Formula  Space group  Case  Functional  Calculated band gap [eV]
Ag$_{2}$Cr$_{2}$S$_{6}$Sb(010) slab  C2/m  film 5.4 angstroms in thickness  HSE  0.8
HfZr3Fe4Cu2  P1  -  GGA-PBEsol  0.0
CaYPt2  P4/mmm  (110) surface, 12.2 Å film  HSE  0.0
MnRh2Al  Fm-3m  (110) surface, 8.4 Å film  HISS  0.0